| crystal | space group | system | method | remark | result |
|---|---|---|---|---|---|
| Ag₄SnBi | F4̄3m | neutral H interstitial, supercell of 24 atoms | DFT (PBEsol) | - | DOS within ~0.4 eV of EF 0.309 states/eV per atom |
| CaPt2O4 | P42/mmc | - | MS-B86bl | - | DOS within ~0.4 eV of EF 0.618 states/eV per atom |
| Mn5Si3-type Y₅Si₃ | - | substitutional As on the Si site, 1-in-12 replacement | HSE06 hybrid DFT | - | DOS within ~0.4 eV of EF 0.447 states/eV per atom |
| TiNbSe | P4/nmm | substitutional Te on the Se site, 1-in-8 replacement | r2SCAN+D3(BJ) | - | DOS within ~0.4 eV of EF 0.604 states/eV per atom |
| WMo8 | I4/mmm | neutral Mo vacancy (next to 6 Mo and 2 W), 27-atom cell | DFT (PBEsol) | doubtful | DOS within ~0.4 eV of EF 0.680 states/eV per atom |
| Pd₄InGa₅ | Cm | - | r2SCAN meta-GGA | - | DOS within ~0.4 eV of EF 0.255 states/eV per atom; mixing enthalpy with respect to P3̄m1 Pd₂In₃ and P3̄m1 Pd₂Ga₃ 10.81 meV atom⁻¹ |
| LiNiH₃ | R3̄m | - | WC | - | DOS within ~0.4 eV of EF 0.140 states/eV per atom |
| BaPdNiGa | R3m | - | r2SCAN+SOC | - | DOS within ~0.4 eV of EF 0.519 states/eV per atom |
| Hf2Ti2GeSi7 | C2 | - | DFT-LDA | - | DOS within ~0.4 eV of EF 0.357 states/eV per atom |
| Ni2Cu7 | P-62m | Pd substituting for Cu (13-fold site), 7.14% Pd | DFT (PBEsol) | - | DOS within ~0.4 eV of EF 0.701 states/eV per atom |
| MnHfAs₂ | P3̄m1 | neutral Mn vacancy, supercell of 32 atoms | r2SCAN meta-GGA | - | DOS within ~0.4 eV of EF 0.297 states/eV per atom; spin polarization around the Fermi energy 8.84 %; net magnetic moment of the simulation cell (spin only) 28.09 μ_B; highest spin magnetic moment among all atomic sites 4.129 μ_B |
| Ca₂Rh₃P | R3̄m | - | OFR2 | - | DOS within ~0.4 eV of EF 0.499 states/eV per atom |